Relaxed structures from a DFT study of the C vacancy at the C core of the Frank partial of vacancy type in SiC (P63mc)

They can include metastable forms and reference structures, such as a clean host or a free molecule. Learned potentials proposed many of the starting structures, and made any amorphous part.

The defect in the dipole's cell (C359Si360, charge -2), relaxed in r2SCAN with forces of up to 0.10 eV/Å left:
719
Lattice="15.9459 -19.0004 0.0069 16.0182 19.0004 0.1043 0 0 12.3107" pbc="T T T"
C 17.717 -11.622 0.038
Si 15.942 -10.964 0.028
C 15.942 -9.071 0.037
C 14.211 -6.495 0.036
C 5.387 -2.983 0.016
Si 5.385 3.002 0.028
C 5.363 4.939 0.039
Si 21.263 -10.863 0.055
C 21.258 -8.977 0.058
Si 19.478 -8.421 0.053
C 19.489 -6.535 0.064
Si 15.99 -5.928 0.053
Si 21.243 -5.856 0.07
C 16.046 -4.059 0.07
C 21.26 -3.991 0.083
Si 17.803 -3.433 0.084
Si 12.56 -3.348 0.052
C 17.88 -1.561 0.111
C 12.702 -1.52 0.073
Si 10.983 -0.886 0.073
Si 16.137 -0.935 0.1
Si 21.359 -0.908 0.13
C 11.027 0.906 0.097
C 16.115 0.93 0.122
Si 9.2 1.011 0.089
Si 14.373 1.544 0.104
C 8.973 2.878 0.073
C 14.282 3.407 0.094
C 19.483 3.423 0.125
Si 10.719 3.737 0.081
Si 21.24 3.988 0.131
Si 16.02 4.055 0.105
C 10.684 5.603 0.074
Si 7.114 5.769 0.058
C 21.27 5.848 0.104
C 16.005 5.93 0.096
Si 12.452 6.37 0.083
Si 17.766 6.574 0.101
C 7.126 7.675 0.058
C 12.47 8.252 0.078
C 17.77 8.467 0.093
Si 10.662 8.683 0.069
Si 15.994 9.082 0.086
Si 7.259 -2.547 0.204
Si 19.529 1.553 0.179
C 21.264 0.919 0.268
Si 6.174 0.405 1.17
C 25.261 0.462 1.368
C 16.776 -16.742 1.529
C 13.23 -14.04 1.53
Si 15.028 -13.486 1.547
C 9.731 -11.113 1.536
C 7.952 -8.41 1.526
Si 11.522 -8.164 1.546
C 11.541 -6.288 1.55
C 6.187 -5.689 1.53
C 2.64 -2.886 1.515
Si 4.484 -2.28 1.536
Si 24.23 -1.099 1.542
C 4.428 -0.324 1.514
Si 0.788 0.331 1.504
Si 27.184 0.529 1.509
Si 2.659 2.894 1.542
C 18.61 -14.179 1.564
Si 20.395 -13.479 1.587
C 15.043 -11.568 1.562
C 20.397 -11.556 1.591
Si 18.605 -10.978 1.58
Si 13.287 -10.828 1.552
C 18.602 -9.081 1.587
C 13.276 -8.94 1.561
C 23.93 -8.738 1.601
Si 16.834 -8.45 1.58
Si 22.125 -8.293 1.599
C 16.854 -6.563 1.592
C 22.126 -6.426 1.607
Si 18.617 -5.929 1.603
Si 13.352 -5.842 1.573
Si 23.874 -5.704 1.601
Si 8.018 -5.298 1.552
C 18.656 -4.057 1.62
C 13.421 -3.995 1.589
C 23.849 -3.884 1.597
C 8.081 -3.479 1.599
Si 15.195 -3.421 1.608
Si 20.403 -3.398 1.628
Si 9.86 -3.083 1.589
Si 25.503 -2.971 1.597
C 29.116 -2.932 1.588
C 15.289 -1.556 1.63
C 10.04 -1.244 1.622
C 7.441 -0.917 1.556
Si 13.555 -0.928 1.62
C 30.889 -0.302 1.589
C 8.8 -0.206 1.603
C 13.553 0.917 1.64
Si 11.802 1.484 1.636
C 6.308 2.382 1.572
C 27.361 2.518 1.589
Si 29.183 3.025 1.612
Si 8.022 3.314 1.603
C 11.665 3.307 1.623
C 16.885 3.438 1.647
Si 23.87 3.796 1.583
Si 13.394 3.98 1.631
C 8.022 5.231 1.601
C 23.928 5.639 1.601
C 13.365 5.835 1.624
C 18.635 5.932 1.643
Si 25.75 5.995 1.621
Si 9.77 6.094 1.611
Si 15.119 6.534 1.632
Si 20.411 6.509 1.641
C 9.798 7.983 1.607
Si 7.984 8.383 1.599
C 15.124 8.422 1.625
C 20.418 8.389 1.632
Si 23.993 8.712 1.626
Si 13.331 8.939 1.617
Si 18.66 9.085 1.631
C 13.325 10.841 1.608
C 18.652 10.984 1.626
Si 11.518 11.3 1.601
Si 22.21 11.413 1.633
Si 16.87 11.641 1.617
C 11.504 13.216 1.594
C 16.856 13.562 1.61
Si 13.229 14.09 1.594
Si 18.663 14.19 1.621
Si 14.982 16.758 1.593
C 20.494 -1.539 1.662
Si 18.733 -0.933 1.657
C 18.685 0.93 1.705
Si 16.945 1.561 1.668
C 22.084 3.358 1.675
Si 18.631 4.056 1.66
Si 22.162 1.513 1.848
Si 24.473 1.272 2.854
C 14.034 -16.691 3.045
C 1.703 -0.311 3.048
Si 15.868 -16.093 3.067
C 15.908 -14.166 3.085
Si 17.707 -13.543 3.102
Si 12.38 -13.304 3.071
C 17.716 -11.623 3.114
C 12.387 -11.396 3.088
Si 15.943 -10.965 3.105
Si 21.264 -10.865 3.132
Si 10.641 -10.587 3.078
C 15.943 -9.071 3.114
C 21.258 -8.978 3.135
C 10.619 -8.71 3.084
Si 14.185 -8.371 3.104
Si 19.478 -8.422 3.13
Si 24.805 -8.035 3.14
Si 8.865 -7.898 3.073
C 14.211 -6.496 3.114
C 19.488 -6.535 3.142
C 24.808 -6.163 3.139
C 8.878 -6.038 3.074
Si 15.99 -5.928 3.131
Si 21.243 -5.856 3.147
Si 10.688 -5.614 3.097
Si 26.53 -5.265 3.139
Si 5.362 -4.909 3.065
C 16.045 -4.059 3.148
C 10.767 -3.763 3.116
Si 12.58 -3.363 3.137
Si 22.996 -3.31 3.135
C 26.498 -3.336 3.135
C 5.388 -2.955 3.068
Si 7.261 -2.353 3.094
Si 28.164 -2.332 3.121
C 23.157 -1.415 3.11
C 28.057 -0.271 3.072
Si 3.554 0.327 3.069
Si 29.956 0.356 3.119
C 3.57 2.264 3.086
C 8.954 2.82 3.142
Si 5.383 2.951 3.112
C 24.691 3.09 3.103
Si 26.538 3.319 3.134
C 5.364 4.915 3.118
Si 7.109 5.757 3.136
C 7.125 7.668 3.136
Si 10.661 8.68 3.147
C 10.669 10.564 3.139
Si 14.183 11.553 3.146
C 14.156 13.495 3.137
Si 15.942 14.193 3.145
C 15.906 16.122 3.138
C 21.259 -3.992 3.161
Si 17.802 -3.434 3.162
C 17.878 -1.561 3.188
C 12.736 -1.536 3.162
Si 11.027 -0.916 3.159
Si 16.134 -0.937 3.177
Si 21.358 -0.909 3.208
Si 9.172 0.923 3.157
C 11.009 0.881 3.164
C 16.112 0.929 3.201
Si 14.368 1.54 3.183
C 14.281 3.403 3.172
C 19.483 3.422 3.203
Si 10.707 3.717 3.156
Si 21.24 3.988 3.209
Si 16.019 4.053 3.183
C 26.598 5.239 3.158
C 10.677 5.589 3.151
C 21.269 5.847 3.182
C 16.004 5.928 3.174
Si 23.07 6.322 3.15
Si 12.447 6.364 3.16
Si 17.765 6.573 3.179
C 12.467 8.248 3.155
C 23.075 8.19 3.164
C 17.769 8.466 3.17
Si 21.323 8.954 3.171
Si 15.994 9.08 3.164
C 21.311 10.838 3.17
C 15.981 10.983 3.155
Si 19.556 11.603 3.164
C 19.558 13.525 3.16
Si 17.737 16.761 3.152
C 21.264 0.919 3.346
Si 19.529 1.552 3.257
C 25.261 0.462 4.446
C 16.768 -16.743 4.608
C 18.607 -14.178 4.642
C 13.23 -14.042 4.608
Si 15.029 -13.487 4.625
C 15.045 -11.57 4.641
C 9.731 -11.115 4.615
Si 13.289 -10.83 4.631
C 13.279 -8.943 4.64
C 7.95 -8.421 4.609
Si 11.527 -8.17 4.629
C 11.55 -6.298 4.638
C 6.19 -5.691 4.599
Si 8.02 -5.291 4.593
C 8.078 -3.464 4.57
Si 9.859 -3.09 4.649
C 2.633 -2.889 4.588
Si 4.478 -2.281 4.594
Si 24.23 -1.099 4.62
C 4.402 -0.327 4.63
Si 0.767 0.329 4.58
Si 27.185 0.528 4.587
Si 2.65 2.896 4.622
Si 20.392 -13.479 4.656
C 20.395 -11.555 4.665
Si 18.604 -10.979 4.657
C 18.601 -9.081 4.665
C 23.931 -8.738 4.678
Si 16.833 -8.45 4.658
Si 22.125 -8.294 4.676
C 16.852 -6.562 4.671
C 22.126 -6.426 4.684
Si 18.616 -5.929 4.682
Si 13.356 -5.846 4.657
Si 23.874 -5.704 4.678
C 18.654 -4.057 4.699
C 13.43 -4 4.678
C 23.85 -3.884 4.675
Si 15.199 -3.422 4.691
Si 20.402 -3.398 4.706
Si 25.503 -2.972 4.675
C 29.112 -2.934 4.667
C 15.294 -1.557 4.715
C 20.492 -1.539 4.74
C 10.043 -1.251 4.696
C 7.419 -0.917 4.669
Si 13.563 -0.931 4.707
Si 18.731 -0.934 4.735
C 30.878 -0.304 4.666
C 8.793 -0.217 4.696
C 13.541 0.915 4.718
Si 11.781 1.474 4.71
Si 16.945 1.56 4.745
C 6.297 2.378 4.66
C 27.361 2.517 4.667
Si 29.184 3.024 4.69
Si 8.016 3.292 4.679
C 11.657 3.298 4.697
C 16.886 3.437 4.725
Si 23.87 3.795 4.661
Si 13.388 3.975 4.706
Si 18.632 4.056 4.737
C 8.023 5.217 4.675
C 23.928 5.639 4.68
C 13.362 5.831 4.701
C 18.635 5.931 4.721
Si 25.75 5.994 4.699
Si 9.767 6.088 4.686
Si 15.117 6.532 4.709
Si 20.411 6.508 4.719
C 9.797 7.979 4.684
Si 7.984 8.382 4.674
C 15.123 8.42 4.702
C 20.418 8.388 4.711
Si 23.992 8.706 4.708
Si 13.329 8.937 4.694
Si 18.659 9.084 4.708
C 13.324 10.84 4.685
C 18.651 10.982 4.701
Si 11.517 11.299 4.678
Si 22.212 11.411 4.707
Si 16.869 11.64 4.694
C 11.503 13.215 4.672
C 16.854 13.56 4.686
Si 13.226 14.089 4.672
Si 18.66 14.189 4.694
Si 14.975 16.756 4.672
C 18.685 0.93 4.783
C 22.084 3.358 4.752
Si 22.163 1.513 4.925
Si 6.143 0.4 5.043
Si 24.473 1.272 5.931
Si 7.255 -2.509 5.993
C 14.034 -16.691 6.126
Si 15.868 -16.094 6.148
Si 12.379 -13.304 6.149
Si 8.861 -7.886 6.148
C 8.869 -6.019 6.143
Si 5.347 -4.929 6.129
C 5.377 -2.984 6.115
C 1.66 -0.315 6.129
C 15.908 -14.167 6.165
Si 17.707 -13.543 6.182
C 17.717 -11.623 6.193
C 12.387 -11.394 6.166
Si 15.943 -10.965 6.184
Si 21.263 -10.865 6.208
Si 10.64 -10.585 6.157
C 15.943 -9.071 6.193
C 21.257 -8.978 6.212
C 10.615 -8.705 6.165
Si 14.185 -8.371 6.185
Si 19.477 -8.422 6.208
Si 24.805 -8.035 6.218
C 14.211 -6.496 6.199
C 19.489 -6.535 6.219
C 24.808 -6.163 6.217
Si 15.99 -5.928 6.212
Si 21.243 -5.857 6.225
Si 10.683 -5.607 6.175
Si 26.53 -5.265 6.217
C 16.045 -4.059 6.231
C 21.259 -3.992 6.238
C 10.759 -3.755 6.194
Si 12.575 -3.36 6.216
Si 17.802 -3.433 6.242
Si 22.997 -3.31 6.212
C 26.498 -3.336 6.213
Si 28.164 -2.332 6.201
C 12.725 -1.532 6.246
C 23.157 -1.415 6.187
Si 11.012 -0.911 6.24
C 28.058 -0.272 6.152
Si 3.477 0.316 6.151
Si 29.956 0.355 6.201
C 3.556 2.266 6.166
C 8.953 2.826 6.221
Si 5.365 2.999 6.193
C 24.691 3.09 6.181
Si 26.538 3.319 6.212
C 14.281 3.403 6.247
Si 10.704 3.718 6.231
C 5.356 4.938 6.194
C 26.598 5.239 6.237
C 10.677 5.59 6.227
Si 7.11 5.762 6.207
Si 23.07 6.323 6.23
Si 12.447 6.364 6.237
C 7.125 7.671 6.209
C 12.467 8.248 6.233
C 23.074 8.191 6.246
C 17.77 8.466 6.248
Si 10.661 8.68 6.223
Si 21.323 8.956 6.249
Si 15.994 9.08 6.241
C 10.668 10.564 6.216
C 21.311 10.84 6.247
C 15.981 10.983 6.232
Si 14.182 11.553 6.223
Si 19.552 11.598 6.24
C 14.155 13.494 6.214
C 19.549 13.516 6.234
Si 15.941 14.191 6.221
C 15.902 16.118 6.215
Si 17.729 16.756 6.227
C 17.878 -1.561 6.269
Si 16.134 -0.937 6.26
Si 21.359 -0.909 6.285
Si 9.154 0.926 6.259
C 10.996 0.884 6.252
C 16.111 0.929 6.277
Si 14.367 1.54 6.257
Si 19.529 1.552 6.334
C 19.483 3.422 6.281
Si 21.241 3.988 6.286
Si 16.019 4.053 6.259
C 21.27 5.847 6.26
C 16.004 5.928 6.25
Si 17.765 6.573 6.256
C 21.265 0.919 6.423
Si 6.138 0.41 7.463
C 25.261 0.462 7.524
C 8.056 -3.409 7.604
C 16.771 -16.743 7.692
C 18.608 -14.177 7.724
C 13.23 -14.04 7.687
Si 15.028 -13.486 7.703
Si 20.392 -13.473 7.742
C 15.043 -11.568 7.719
C 20.396 -11.552 7.746
C 9.73 -11.111 7.693
Si 18.604 -10.977 7.736
Si 13.287 -10.827 7.709
C 18.602 -9.08 7.743
C 13.275 -8.939 7.719
C 7.951 -8.405 7.689
Si 16.834 -8.45 7.736
Si 11.521 -8.161 7.709
C 16.854 -6.563 7.749
C 11.538 -6.285 7.722
Si 13.349 -5.841 7.739
C 6.184 -5.681 7.673
Si 8.006 -5.264 7.656
Si 9.851 -3.062 7.719
C 2.638 -2.891 7.658
C 29.115 -2.933 7.746
Si 4.483 -2.278 7.655
Si 24.23 -1.099 7.697
C 4.383 -0.334 7.679
Si 0.774 0.33 7.674
Si 27.184 0.528 7.665
C 6.289 2.413 7.738
C 27.36 2.518 7.745
Si 2.653 2.895 7.708
Si 8.012 3.318 7.749
Si 23.871 3.796 7.738
C 8.021 5.235 7.748
C 11.504 13.216 7.75
C 23.93 -8.737 7.755
Si 22.124 -8.293 7.754
C 22.126 -6.426 7.762
Si 18.617 -5.929 7.76
Si 23.873 -5.704 7.756
C 18.656 -4.058 7.777
C 13.418 -3.993 7.762
C 23.849 -3.884 7.753
Si 15.192 -3.421 7.773
Si 20.403 -3.398 7.783
Si 25.503 -2.972 7.753
C 15.285 -1.556 7.797
C 20.494 -1.539 7.817
C 10.015 -1.227 7.782
Si 13.55 -0.926 7.791
Si 18.733 -0.933 7.813
C 30.881 -0.304 7.753
C 8.777 -0.174 7.848
C 13.547 0.918 7.793
Si 11.794 1.484 7.783
Si 16.945 1.562 7.821
Si 29.183 3.025 7.769
C 11.663 3.307 7.769
C 16.886 3.439 7.801
C 22.084 3.358 7.83
Si 13.392 3.979 7.782
Si 18.632 4.056 7.814
C 23.928 5.639 7.758
C 13.364 5.835 7.778
C 18.635 5.932 7.798
Si 25.75 5.996 7.778
Si 9.769 6.095 7.762
Si 15.118 6.534 7.786
Si 20.411 6.509 7.797
C 9.798 7.984 7.761
Si 7.984 8.383 7.75
C 15.124 8.422 7.78
C 20.417 8.39 7.79
Si 23.993 8.715 7.788
Si 13.33 8.939 7.771
Si 18.659 9.084 7.786
C 13.325 10.841 7.763
C 18.651 10.982 7.78
Si 11.518 11.3 7.755
Si 22.211 11.417 7.784
Si 16.869 11.64 7.771
C 16.854 13.56 7.763
Si 13.228 14.09 7.75
Si 18.659 14.188 7.768
Si 14.98 16.757 7.753
C 18.685 0.93 7.86
Si 22.163 1.513 8.003
C 7.392 -0.759 8.117
Si 7.222 -2.463 9.02
Si 24.473 1.272 9.009
C 14.033 -16.69 9.204
Si 15.866 -16.091 9.227
C 15.907 -14.164 9.242
Si 12.378 -13.301 9.226
C 12.384 -11.39 9.244
Si 10.636 -10.577 9.234
C 10.606 -8.693 9.242
Si 8.851 -7.855 9.231
C 8.843 -5.963 9.231
Si 5.346 -4.921 9.206
C 5.38 -2.973 9.185
C 1.712 -0.31 9.217
C 28.056 -0.271 9.23
Si 3.578 0.321 9.235
C 3.579 2.267 9.248
Si 17.706 -13.54 9.259
C 17.716 -11.621 9.271
Si 15.942 -10.964 9.261
Si 21.263 -10.862 9.287
C 15.942 -9.07 9.27
C 21.258 -8.976 9.29
Si 14.184 -8.37 9.261
Si 19.477 -8.421 9.286
Si 24.805 -8.034 9.295
C 14.211 -6.495 9.274
C 19.489 -6.535 9.297
C 24.807 -6.163 9.295
Si 15.99 -5.928 9.288
Si 21.243 -5.856 9.302
Si 10.668 -5.582 9.259
Si 26.53 -5.265 9.295
C 16.046 -4.059 9.307
C 21.26 -3.991 9.316
C 10.723 -3.72 9.282
Si 17.803 -3.433 9.318
Si 12.554 -3.345 9.298
Si 22.997 -3.31 9.29
C 26.498 -3.336 9.291
Si 28.164 -2.332 9.278
C 17.879 -1.561 9.345
C 12.696 -1.518 9.332
C 23.158 -1.415 9.265
Si 10.976 -0.88 9.325
Si 16.136 -0.935 9.336
Si 29.953 0.356 9.28
C 11.027 0.911 9.328
Si 9.198 1.019 9.337
Si 14.37 1.544 9.335
C 8.966 2.881 9.287
Si 5.386 2.983 9.268
C 24.691 3.09 9.259
Si 26.538 3.32 9.29
C 14.281 3.407 9.324
Si 10.717 3.737 9.304
Si 16.019 4.055 9.337
C 5.361 4.936 9.277
C 26.597 5.24 9.314
C 10.684 5.603 9.304
Si 7.111 5.768 9.286
C 21.27 5.848 9.338
C 16.004 5.93 9.328
Si 23.069 6.324 9.307
Si 12.451 6.37 9.314
Si 17.766 6.574 9.334
C 7.126 7.675 9.288
C 23.074 8.194 9.322
C 12.47 8.252 9.31
C 17.769 8.467 9.326
Si 10.662 8.683 9.3
Si 21.324 8.96 9.327
Si 15.994 9.081 9.319
C 10.669 10.566 9.294
C 21.312 10.848 9.325
C 15.982 10.985 9.311
Si 14.184 11.555 9.301
Si 19.553 11.601 9.318
C 14.159 13.497 9.292
C 19.551 13.522 9.311
Si 15.946 14.195 9.3
C 15.917 16.123 9.295
Si 17.755 16.764 9.309
Si 21.359 -0.908 9.363
C 16.113 0.931 9.354
Si 19.529 1.553 9.412
C 19.483 3.423 9.358
Si 21.241 3.989 9.364
C 21.265 0.919 9.501
C 25.26 0.462 10.602
C 2.671 -2.88 10.745
Si 0.779 0.331 10.737
Si 27.184 0.529 10.743
C 16.773 -16.741 10.765
C 18.609 -14.175 10.799
C 13.229 -14.039 10.764
Si 15.027 -13.485 10.78
Si 20.392 -13.47 10.814
C 15.042 -11.567 10.796
C 20.396 -11.55 10.824
C 9.729 -11.11 10.769
Si 18.604 -10.976 10.814
Si 13.286 -10.826 10.786
C 18.602 -9.08 10.821
C 13.274 -8.938 10.795
C 23.931 -8.736 10.834
C 7.947 -8.403 10.762
Si 16.834 -8.449 10.813
Si 22.125 -8.292 10.832
Si 11.52 -8.158 10.782
C 16.855 -6.563 10.825
C 22.126 -6.426 10.84
C 11.537 -6.283 10.79
Si 18.617 -5.929 10.837
Si 13.349 -5.839 10.81
C 6.177 -5.664 10.757
Si 23.874 -5.704 10.834
Si 7.978 -5.187 10.764
C 13.418 -3.992 10.829
C 23.85 -3.884 10.83
Si 15.192 -3.419 10.845
C 7.984 -3.258 10.765
Si 9.801 -3.001 10.812
Si 25.503 -2.971 10.831
C 29.117 -2.932 10.823
Si 4.539 -2.275 10.753
Si 24.23 -1.099 10.775
C 4.546 -0.328 10.752
C 30.884 -0.302 10.825
C 6.344 2.436 10.801
C 27.36 2.518 10.823
Si 2.657 2.898 10.776
Si 29.182 3.026 10.846
Si 8.044 3.348 10.831
Si 23.871 3.796 10.816
C 8.03 5.25 10.83
C 23.928 5.64 10.835
Si 9.776 6.103 10.841
C 9.8 7.988 10.839
Si 7.985 8.385 10.83
Si 13.331 8.941 10.849
C 13.325 10.842 10.841
Si 11.518 11.301 10.833
Si 16.872 11.643 10.849
C 11.504 13.217 10.828
C 16.861 13.566 10.842
Si 13.229 14.091 10.828
Si 14.983 16.759 10.828
C 18.657 -4.057 10.853
Si 20.403 -3.398 10.861
C 15.289 -1.555 10.868
C 20.494 -1.539 10.895
C 9.902 -1.146 10.858
Si 13.557 -0.921 10.86
Si 18.734 -0.933 10.89
C 8.684 0.079 10.872
C 13.556 0.923 10.874
C 18.686 0.93 10.937
Si 11.805 1.493 10.867
Si 16.946 1.562 10.899
C 11.662 3.315 10.852
C 16.886 3.439 10.879
C 22.084 3.359 10.908
Si 13.394 3.982 10.861
Si 18.632 4.057 10.892
C 13.366 5.838 10.856
C 18.635 5.933 10.876
Si 25.749 5.997 10.854
Si 15.119 6.535 10.864
Si 20.411 6.509 10.874
C 15.124 8.423 10.858
C 20.417 8.39 10.866
Si 23.992 8.717 10.861
Si 18.659 9.085 10.864
C 18.652 10.984 10.857
Si 22.213 11.426 10.864
Si 18.67 14.194 10.851
Si 6.442 0.478 11.099
Si 22.162 1.513 11.081
Si 24.472 1.273 12.087
C 14.035 -16.69 12.28
Si 15.869 -16.092 12.301
C 15.908 -14.165 12.319
Si 17.707 -13.541 12.336
Si 12.378 -13.302 12.303
C 12.384 -11.391 12.321
Si 10.637 -10.58 12.31
C 10.609 -8.697 12.316
Si 14.185 -8.37 12.337
Si 8.854 -7.864 12.297
C 8.85 -5.981 12.293
Si 10.671 -5.587 12.321
Si 5.346 -4.93 12.306
C 10.734 -3.726 12.334
C 23.157 -1.415 12.343
C 1.706 -0.311 12.27
C 28.058 -0.271 12.307
Si 3.552 0.321 12.279
C 3.581 2.269 12.311
C 24.691 3.091 12.336
Si 24.805 -8.034 12.374
C 24.808 -6.163 12.372
Si 26.53 -5.264 12.372
Si 22.997 -3.31 12.368
C 26.499 -3.336 12.368
Si 28.165 -2.331 12.355
Si 29.958 0.357 12.354
Si 26.538 3.32 12.367
C 26.597 5.24 12.391
Si 23.069 6.324 12.383
C 23.074 8.193 12.396
Si 21.324 8.959 12.403
C 10.669 10.566 12.373
C 21.312 10.846 12.401
C 15.983 10.986 12.388
Si 14.184 11.555 12.379
Si 19.553 11.6 12.397
C 14.159 13.497 12.37
C 19.55 13.519 12.394
Si 15.947 14.195 12.377
C 15.917 16.124 12.369
Si 17.753 16.762 12.381
